Calculated properties

- Si-site Cl at the commensurate tetragonal MoSi$_2$(110)/TiN(111) heterointerface, Ti-terminated on the TiN side, interfacial solute density of one atom per 0.71 nm², 4:9 surface cells in coincidence at 0.1°, TiN side strained by 0.9% and 0.6%: r²SCAN (remark: not checked against measurements; an idealized interface, with no sites tried inside the TiN; the conductor would break within itself first) E$_{seg}$,FS (substitutional site in bulk MoSi$_2$, solute on the MoSi$_2$ fracture surface, negative if favourable) -5.04 eV